{"formula": "PdPt3Ge8", "sg": "Pm-3m", "xc": "TM", "remark": "doubtful", "power reflection coefficient at 589 nm [%]": 60.50, "index of refraction n for 589 nm light": 2.700, "589 nm extinction coefficient": 3.695}
{"formula": "LuCuNiGe2", "sg": "I-4m2", "xc": "SCAN+rVV10", "power reflection coefficient at 589 nm [%]": 43.80, "index of refraction n for 589 nm light": 2.626, "589 nm extinction coefficient": 2.354, "index of refraction n for 193 nm light": 1.752, "193 nm extinction coefficient": 2.379}
{"formula": "Ir2HgGa", "sg": "P42/mmc", "xc": "MS-B86bl", "remark": "doubtful", "power reflection coefficient at 589 nm [%]": 51.66, "index of refraction n for 589 nm light": 3.217, "589 nm extinction coefficient": 2.972, "index of refraction n for 193 nm light": 2.383}
{"formula": "hexagonal tantalum diboride", "xc": "TM", "power reflection coefficient at 589 nm [%]": 69.15, "index of refraction n for 589 nm light": 2.123, "589 nm extinction coefficient": 4.216, "index of refraction n for 193 nm light": 2.191, "193 nm extinction coefficient": 2.041}
{"formula": "PbSnSTe", "sg": "I-4m2", "xc": "r2SCAN", "power reflection coefficient at 589 nm [%]": 59.22, "index of refraction n for 589 nm light": 5.031, "589 nm extinction coefficient": 3.601, "index of refraction n for 193 nm light": 1.093, "193 nm extinction coefficient": 1.433}
{"formula": "Sc2Ti3N4", "sg": "P-3m1", "case": "with the lattice vectors of Sc2Zr3N4", "xc": "PBEsol", "power reflection coefficient at 589 nm [%]": 33.10, "index of refraction n for 589 nm light": 2.531, "589 nm extinction coefficient": 1.633, "index of refraction n for 193 nm light": 1.949, "193 nm extinction coefficient": 2.201}
{"formula": "SrAu2GeO4", "sg": "I222", "xc": "revPBE0", "power reflection coefficient at 589 nm [%]": 16.14, "index of refraction n for 589 nm light": 2.343, "589 nm extinction coefficient": 0.000, "index of refraction n for 193 nm light": 2.042, "193 nm extinction coefficient": 1.019}
{"formula": "Zr3NbAl2N2", "sg": "P3m1", "xc": "PBEsol", "power reflection coefficient at 589 nm [%]": 50.31, "index of refraction n for 589 nm light": 3.597, "589 nm extinction coefficient": 2.797, "index of refraction n for 193 nm light": 1.856, "193 nm extinction coefficient": 2.321}
{"formula": "Ti3Fe4Ga", "sg": "P4/mmm", "xc": "SCAN", "power reflection coefficient at 589 nm [%]": 55.22, "index of refraction n for 589 nm light": 5.138, "589 nm extinction coefficient": 2.866, "index of refraction n for 193 nm light": 1.097, "193 nm extinction coefficient": 2.474}
{"formula": "CoPt2Ni3Si6", "sg": "P4mm", "case": "[110] axis strained uniaxially by -0.5%", "xc": "PBEsol", "power reflection coefficient at 589 nm [%]": 50.56, "index of refraction n for 589 nm light": 3.531, "589 nm extinction coefficient": 2.835, "index of refraction n for 193 nm light": 1.876, "193 nm extinction coefficient": 2.523}
{"formula": "In2GaTe2S", "sg": "P4mm", "case": "at 2 GPa", "xc": "r2SCAN+D3(BJ)", "power reflection coefficient at 589 nm [%]": 33.87, "index of refraction n for 589 nm light": 2.795, "589 nm extinction coefficient": 1.583, "index of refraction n for 193 nm light": 1.234, "193 nm extinction coefficient": 2.214}
{"formula": "La2Cu2Au3", "sg": "C2/m", "case": "at 1 GPa", "xc": "r2SCAN", "power reflection coefficient at 589 nm [%]": 55.00, "index of refraction n for 589 nm light": 2.590, "589 nm extinction coefficient": 3.184, "index of refraction n for 193 nm light": 1.347, "193 nm extinction coefficient": 1.912}
{"formula": "Hg2ZnS2Se", "sg": "I4mm", "case": "on the lattice of Cd2ZnS2Se", "xc": "PBEsol", "power reflection coefficient at 589 nm [%]": 35.24, "index of refraction n for 589 nm light": 3.748, "589 nm extinction coefficient": 0.779, "index of refraction n for 193 nm light": 1.133, "193 nm extinction coefficient": 1.806}
{"formula": "ytterbium(II) iodide", "sg": "Pnnm", "case": "applied [001]–[100] shear of +3.6%", "xc": "HSE06+BSE", "power reflection coefficient at 589 nm [%]": 14.25, "index of refraction n for 589 nm light": 2.212}
{"formula": "Pb2CdSnSe4", "sg": "Cmmm", "xc": "rMS-RPBEl", "power reflection coefficient at 589 nm [%]": 50.83, "index of refraction n for 589 nm light": 4.977, "589 nm extinction coefficient": 2.182, "index of refraction n for 193 nm light": 1.057, "193 nm extinction coefficient": 1.464}
{"formula": "SnCd3SSe3", "sg": "I4mm", "case": "on the lattice of SnGe3SSe3", "xc": "PBEsol", "power reflection coefficient at 589 nm [%]": 39.05, "index of refraction n for 589 nm light": 3.322, "589 nm extinction coefficient": 1.767, "index of refraction n for 193 nm light": 1.192, "193 nm extinction coefficient": 1.805}
{"formula": "tausonite (strontium titanate)", "xc": "r2SCAN", "remark": "doubtful: two programs disagree under PBEsol", "power reflection coefficient at 589 nm [%]": 18.96, "193 nm extinction coefficient": 0.822}
{"formula": "Hf3GeO", "sg": "Cmcm", "case": "uniaxial [100] strain of +2.4%, laterally clamped", "xc": "PBEsol", "power reflection coefficient at 589 nm [%]": 49.40, "index of refraction n for 589 nm light": 3.075, "589 nm extinction coefficient": 2.775, "index of refraction n for 193 nm light": 1.771, "193 nm extinction coefficient": 1.947}
{"formula": "Nb3W4Mo", "sg": "P4/mmm", "case": "-3% uniaxial strain along [110]", "xc": "PBEsol", "power reflection coefficient at 589 nm [%]": 59.40, "index of refraction n for 193 nm light": 1.013, "193 nm extinction coefficient": 3.234}
{"formula": "titanium monoselenide", "sg": "Pnma", "case": "-3.6% biaxial strain parallel to (001), zero out-of-plane strain", "xc": "PBEsol", "power reflection coefficient at 589 nm [%]": 47.90, "index of refraction n for 589 nm light": 2.977, "589 nm extinction coefficient": 2.653, "index of refraction n for 193 nm light": 2.178, "193 nm extinction coefficient": 2.247}
{"formula": "TiTa2S2Se4", "sg": "P3m1", "xc": "MS2", "power reflection coefficient at 589 nm [%]": 26.08, "index of refraction n for 589 nm light": 2.957, "589 nm extinction coefficient": 0.586, "index of refraction n for 193 nm light": 1.799, "193 nm extinction coefficient": 2.091}
{"formula": "normal spinel magnesium aluminate", "xc": "PBEsol", "power reflection coefficient at 589 nm [%]": 7.952, "index of refraction n for 589 nm light": 1.786, "589 nm extinction coefficient": 0.000, "index of refraction n for 193 nm light": 2.032, "193 nm extinction coefficient": 0.209, "experiment": "refractive index 1.72 (spinel, visible light)"}
{"formula": "Nb6GaCo", "sg": "Pm-3", "xc": "PBEsol", "power reflection coefficient at 589 nm [%]": 65.40, "index of refraction n for 589 nm light": 2.832, "589 nm extinction coefficient": 4.249, "index of refraction n for 193 nm light": 1.423, "193 nm extinction coefficient": 2.766}
{"formula": "NiAgAl4", "sg": "P3m1", "xc": "r2SCAN", "power reflection coefficient at 589 nm [%]": 71.03, "index of refraction n for 589 nm light": 2.594, "589 nm extinction coefficient": 4.785, "index of refraction n for 193 nm light": 0.626, "193 nm extinction coefficient": 2.129}